DFT results

PBEsol gives RbZn2BO3Br2 (R32) a harmonic mean of the directional hole effective masses of 2.147 m_e, a polycrystalline shear modulus in the Voigt-Reuss-Hill approximation of 13.09 GPa, a polycrystalline Young's modulus (Hill) of 34.76 GPa, an elastic tensor component C$_{11}$ of 86.60 GPa and an elastic tensor component C$_{12}$ of 36.10 GPa.
r2SCAN predicts that F$_{4}$MgRbTl (#107) (-2.4% isotropic strain within the (001) plane) has a calculated energy band gap of 4.50 eV.
PBEsol gives double perovskite CaF$_{6}$He$_{2}$Zr a lowest optical phonon frequency at Γ (imaginary shown as negative) of 50.85 1/cm, an average high-frequency dielectric constant of 2.030, a long-wavelength refractive index n$_{∞}$ averaged over polarisation directions of 1.425 and a n$_{e}$ − n$_{o}$ of 0.000.
MACE-MPA-0 (machine-learned potential) predicts that Ge7Si3 (R3m) has a lowest optical phonon frequency at Γ (imaginary shown as negative) of 52.41 1/cm.